First-principles data

r²SCAN with hybrid band edges gives the Al₀.₅Y₀.₅O₁.₀₉N₀.₂₇/GaN interface (remark: a learned potential made the glass) a valence-band offset ΔE_v (barrier for holes from GaN into Al₀.₅Y₀.₅O₁.₀₉N₀.₂₇) of 0.17 eV. r²SCAN with HSE06 band edges gives a film of crystalline TiWC₂ on HfO₂, interfacial oxygen 4.5 nm⁻² (remark: a learned potential made the glass; doubtful) a p-type Schottky barrier height of 4.079 eV. r²SCAN with HSE06 band edges predicts that a film of Ca₃W on Al₂O₃ (remark: a learned potential made the glass; doubtful) has a p-type Schottky barrier height of 5.106 eV. r²SCAN+rVV10 with HSE06 band edges gives orthorhombic Pd₇Se₄(010) on a rhombohedral Bi₂Se₃(0001) substrate (remark: this method failed a lab check: a barrier's change between two metals on one substrate) a p-type Schottky barrier height of 0.83 eV. r²SCAN with HSE06 band edges gives a film of crystalline Tc₃Re on HfSiO₄, interfacial oxygen 7 nm⁻² (remark: a learned potential made the glass; doubtful) a p-type Schottky barrier height of 3.456 eV. r²SCAN with hybrid band edges predicts that the Ta₀.₇Lu₀.₃O₂.₂/GaN interface (remark: a learned potential made the glass) has a valence-band offset ΔE_v (barrier for holes from GaN into Ta₀.₇Lu₀.₃O₂.₂) of 1.211 eV. r²SCAN with HSE06 band edges gives a film of WZr on ZrO₂ (remark: a learned potential made the glass; doubtful) a p-type Schottky barrier height of 4.18 eV. r²SCAN with HSE06 band edges predicts that a film of crystalline WC on HfSiO₄, interfacial oxygen 7 nm⁻² (remark: a learned potential made the glass; doubtful) has a p-type Schottky barrier height of 4.119 eV. r²SCAN with HSE06 band edges gives a film of Ti₃Co on ZrO₂ (remark: a learned potential made the glass; doubtful) a p-type Schottky barrier height of 4.211 eV. r²SCAN with HSE06 band edges predicts that crystalline Pt3Nb on amorphous ZrO2 with 2 O/nm² between them (remark: a learned potential made the glass; doubtful) has a p-type Schottky barrier height of 3.011 eV. r²SCAN with hybrid band edges predicts that the Zn₀.₈Si₀.₂O₀.₇₃N₀.₃₁/GaN interface (remark: a learned potential made the glass) has a valence-band offset ΔE_v (barrier for holes from GaN into Zn₀.₈Si₀.₂O₀.₇₃N₀.₃₁) of 0.025 eV. r²SCAN with HSE06 band edges predicts that a film of crystalline Zr₃TiC₄ on ZrO₂ (remark: a learned potential made the glass; doubtful) has a p-type Schottky barrier height of 3.36 eV.